[r²SCAN] interstitial F near the interface of amorphous Al2O3 on amorphous InGaZn4O7, 7.0 Å into the amorphous InGaZn4O7 from interface 1, bonded to 1 In + 1 Zn at charge +1, bonded to 1 In + 1 Zn at charge -1 (remark: one site in one model; shallow levels aren't counted; a charge that is stable in HSE06 wasn't tried in r2SCAN): stable charge q between the valence and conduction band edges of a-InGaZn4O7 = -1 e
[HISS] Zn interstitial near the amorphous HfO2/amorphous InGaZn4O7 interface, 5.9 Å into the amorphous HfO2 from interface 1, bonded to 5 O at charge +2 (remark: one site in one model; shallow levels aren't counted; includes a wider rearrangement of the stack): stable charge q between the valence and conduction band edges of a-InGaZn4O7 = 2 e